Calculated properties

At the PET-OMAD-S (machine-learned potential) level, Zn6Se5Te in P31m (remark: without LO-TO splitting) shows a highest zone-center phonon frequency of 224 cm-1.
At the rVV10 level, AlBiSe in P21/m (remark: without LO-TO splitting) shows a highest zone-center phonon frequency of 365 cm-1.